Simulation summary

[HSE06] O vacancy with Mg in place of Hf beside it near the interface of monoclinic HfO2(001) on amorphous SiO2, within monoclinic HfO₂, 0.7 Å away from interface no. 1 (remark: one site in one model): net spin moment (charge state -2) = 0.00 μB
[rev-vdW-DF2] α-quartz SiO₂(0001), bare and siloxane-reconstructed, band of the C-H stretch of CH3 bonded to N (one mode per cell) at the reacting site after the step SiMe3(NMe2) → SiMe3* + NMe2*, simulation cell of 1.4 nm² (remark: the product may have lower forms): mean length of the stretching bonds = 1.094 Å
[optB88-vdW//rev-vdW-DF2] reaction HCl* → Cl* + H* on Si-terminated MnP-type RhSi(011) (axes b < a < c) precovered with 15.2 F per nm², A = 1.58 nm² (remark: the same calculation in rev-vdW-DF2 missed its lab check on clean surfaces' barriers; the layer has a lower arrangement that the search missed; the surface itself rearranges; the layer rearranges into a lower form than its reference; may include a further rebuilding of the surface; the layer is metastable; only an estimate, as no saddle converged; a reactant or product has no intact minimum): energy of the transition state relative to the gas-phase reactant = 0.13 eV, energy of the transition state less that on the clean surface, both relative to the gas = 0.38 eV
[rev-vdW-DF2] the reaction Al(N(CH3)2)F* → Al(N(CH3)2)* + F* on Al-terminated NiAl(100): Al-F distance in the transition state (breaking bond) = 3.33 Å, magnitude of the transition state's imaginary frequency (rigid slab) = 95 cm-1, zero-point correction to the forward barrier = -0.02 eV
[HSE06] monoclinic HfO2 (P21/c), C on O's site next to La on Hf's site, charge 0, spin 1/2, on the O site with 4 Hf at a mean 2.20 Å, about C1 symmetry, nucleus: O with 1 C at 1.40 Å and 3 Hf at 2.21 to 2.38 Å, 1.4 Å from the atom with the most spin: isotropic ¹⁷O hyperfine coupling a = -22.8 MHz, axial ¹⁷O hyperfine coupling b (A∥ = a + 2b) = -32.6 MHz, quadrupole coupling eQVzz/h of ¹⁷O = -7.17 MHz, field-gradient asymmetry η = 0.10, net spin on the atom (in its Voronoi cell) = 0.183 electrons, net s spin on the atom (in its PAW sphere) = 0.004 electrons
[HSE06 ΔSCF on r2SCAN+rVV10 geometries] (1̄11)-oriented monoclinic ZrO₂ after surface hydroxylation (4.5 × 10¹⁴ OH/cm² in bridging sites), C atom (in C12H29N3Ta; bonded to 2 H, N and C; one of 4 alike) of the adsorbed product of the step O-H* + Ta(NtBu)(NEt2)3 → O-Ta(NtBu)(NEt2)2* + HNEt2, surface coverage 0.75 nm⁻² (remark: not checked against measurements; the product may have lower forms): core-level C 1s binding-energy shift (relative to C bonded to 2 H, N and C in gaseous Ta(NtBu)(NEt2)3, a mean over 6 such atoms) = -0.69 eV
[ωB97M-V/SMD//B3LYP-D4] breaking of the silicon-silicon bond in SiH(SiH₃)F-SiH₃ (a molecular model of silicon) by the NH₂O⁻ ion in water, 3 additional explicit water molecules, 1 M etchant, associative mechanism (remark: this method missed its lab check; no saddle was found, so a constrained structure stands in for it): Gibbs energy of the first transition state relative to the separated reactants (Si-O forms, 25 °C) = 28.3 kJ/mol, Gibbs energy of the second transition state relative to the separated reactants (Si-Si breaks, 25 °C) = 5.2 kJ/mol
[RPBE on rescaled r2SCAN geometries] NbP (I41md), free-standing 0.66 nm thick (112) film, 6 atomic layers, unlike faces with the top one Nb-terminated, with 3.4 N atoms/nm² adsorbed in an ordered layer on the top face, 300 K, current along [11-1] (remark: not checked against measurements; functionals differ widely on its moments; very sensitive to the Fermi level): ballistic conductance per width (Fermi level shifted by -0.2 eV) = 1.74 G₀/nm, ballistic conductance per width (Fermi level shifted by -0.1 eV) = 1.92 G₀/nm, ballistic conductance per width (Fermi level shifted by +0.1 eV) = 2.42 G₀/nm, ballistic conductance per width (Fermi level shifted by +0.2 eV) = 3.22 G₀/nm
[r2SCAN ΔSCF] a-In-Ga-O (cation ratio In:Ga = 1:1), In atom (with a share of the trapped electrons; neighbours O at 2.10, 2.13, 2.15 and 2.18 Å; nearest metal In at 2.93 Å; 1.54 Å from the defect) at an O vacancy with one H 3.7 Å away (charge -1; as H on metal; the missing O was bonded to 1 In and 2 Ga; the metals nearest to the vacant site are In at 1.5 Å, In at 2.0 Å, In at 2.4 Å, In at 3.3 Å and Ga at 3.3 Å) (remark: not checked against measurements; a learned potential made the glass; it may ionize in a larger cell; metals trap two of the electrons, and in HSE06 such forms are almost never as stable as charge +1; without the cell's charged background, about 0.2 eV higher per unit of positive charge): core-level In 3d binding-energy shift (relative to its element's mean in the defect-free film) = -0.43 eV
[r2SCAN+rVV10 on rev-vdW-DF2 geometries] bare Ir(111) surface, ordered monolayer of the amine C6H7N (R-NH2 → RNH2*, R = phenyl), Γ = 3.93 molecules nm⁻², 2/cell (remark: not checked against measurements): work function of the uncoated surface = 5.64 eV
[PBEsol on HSE06 geometries] diamond cubic Si, Pt–Sn complex (Pt_Si–Sn_Si), charge +1, spin 1/2, about Cs symmetry, nucleus: Sn with 3 Si at 2.55 to 2.56 Å and 1 Pt at 2.59 Å, part of the defect, 3.92 Å from the atom with the most spin (remark: the isotropic part lacks core polarization): isotropic ¹¹⁹Sn hyperfine coupling a = 54.4 MHz, axial ¹¹⁹Sn hyperfine coupling b (A∥ = a + 2b) = -8.62 MHz
[DD-RSH-CAM] YAG (Y₃Al₅O₁₂), Re replacing Al (Re_Al), 16a site, CN = 6 (O), d_avg = 1.92 Å: distance from the Re atom to its nearest neighbour, O (charge +1) = 2.00 Å, displacement of the Re atom from the lattice site (charge +1) = 0.00 Å, distance from the Re atom to its nearest neighbour, O (charge 0) = 2.03 Å, displacement of the Re atom from the lattice site (charge 0) = 0.00 Å, distance from the Re atom to its nearest neighbour, O (charge -2) = 2.12 Å, displacement of the Re atom from the lattice site (charge -2) = 0.35 Å
[r2SCAN on HSE06 geometries] 4H-SiC (P6₃mc), Cl–P complex (Cl_C–P_C), 4H polytype, charge -1, spin 1/2, on the hexagonal site of C and the quasi-cubic site of C, about C1 symmetry, nucleus: Cl with 2 Si at 2.13 to 2.38 Å, part of the defect, 2.38 Å from the atom with the most spin (remark: probably depends on the cell's size): quadrupole coupling eQVzz/h of ³⁵Cl = -21.8 MHz, net spin on the atom (in its Voronoi cell) = 0.021 electrons
[r2SCAN+rVV10] clean Ge(111)-2×2 with adatoms, reaction SnH4(g) → SnH3* + H* (dissociative adsorption; SnH3 goes to the Ge rest atom and H to the Ge adatom) at an adatom and the nearest rest atom (bare Ge and bare Ge), 1.66 nm² cell (remark: not checked against measurements): adsorption energy before reaction (negative if bound) = -0.31 eV, reaction energy (from the separated reactants to the product) = -1.30 eV
[r2SCAN with HSE06 band edges + a polaron self-interaction correction] ScAl7N8 (Cm), Ba on Al's site, an ordered alloy, on the 2a site with 4 N neighbours at a mean 1.91 Å (remark: this method missed its lab check on levels): zero phonon line (electron capture at charge 0) = 3.69 eV, relaxation energy (electron capture at charge 0) = 0.72 eV, mean phonon energy (electron capture at charge 0) = 65 meV, lower bound on the Huang Rhys factor (electron capture at charge 0) = 11.1, classical barrier to nonradiative capture (electron capture at charge 0) = 3.07 eV, emission width at 300 K (electron capture at charge 0) = 0.55 eV
[LAK on r2SCAN geometries] a-Ga-Zn-O (cation ratio Ga:Zn = 1:1), Ga atom (bonded to 4 O; 3.37 Å from the defect) at interstitial H (charge +1; as a hydroxyl; nearest metals Ga at 2.3 Å, Ga at 2.3 Å, Zn at 2.4 Å, Ga at 2.7 Å and Zn at 3.0 Å) (remark: such values missed their lab check; a learned potential made the glass; includes a lasting rearrangement of the glass): quadrupole coupling C_Q of ⁷¹Ga = 18.3 MHz